Calculated properties

CaLaAg [I4mm] by GGA-PBEsol → V/N 29.8 Å³ per atom
Hg3MnSe4 [P-43m], ferromagnetic (110) planes stacked antiferromagnetically by GGA-PBEsol → V/N 27.5 Å³ per atom
Al4Ni3Ru2W [P4mm] by GGA-PBEsol → V/N 12.6 Å³ per atom
Ru2CaS5O [Cm] by r2SCAN meta-GGA → V/N 16.7 Å³ per atom
CdCa2O3 [Immm] by SevenNet-l3i5 (machine-learned potential) → V/N 14.0 Å³ per atom
TlTaF6 [R-3] by GGA-PBEsol → V/N 22.9 Å³ per atom
ordered Ba0.5Sr0.5PtPb3 [Amm2] by HSEsol → V/N 28.5 Å³ per atom
B2Al5P7 [R3m], at p = 8 GPa by CHGNet 0.3.0 (machine-learned potential) (remark: doubtful: it relaxed to a cell whose proportions differ from the given one's by over 8%) → V/N 16.3 Å³ per atom
ordered K0.25Rb0.75LiTe [Fmm2] by HSE06 hybrid DFT → V/N 31.9 Å³ per atom
MgZn2SSe2 [Imm2] by MACE-MPA-0 (machine-learned potential) → V/N 23.6 Å³ per atom
Sn2Pd7CuAu2 [Cm] by r2SCAN meta-GGA → V/N 15.9 Å³ per atom
Sn3TiS7Se [R3m], [0001] axis strained uniaxially by -2% by GGA-PBEsol → V/N 22.5 Å³ per atom